DFT results

At the DFT-r2SCAN level, a (100)-oriented slab of CaZnGa3 (approximately 8 Å thick, with Mg on the outermost Ca sites) (remark: doubtful) shows a work function of 4.27 eV.
According to vdW-DF-C09, a (10-10) film of YAgSn (about 8 Å thick, with Cd for the outermost Ag) (remark: doubtful) has a work function of 4.33 eV.
At the DFT-r2SCAN level, a (110)-oriented surface of CoPtCuAl5 (space group P4mm, No. 99) (thickness t = 10.0 Å) shows a work function of 4.70 eV.
At the DFT-r2SCAN level, a (001)-oriented slab of Zr3NbBi (slab thickness of about 11 Å, surface indexed in the ordered cell) shows a work function of 3.98 eV.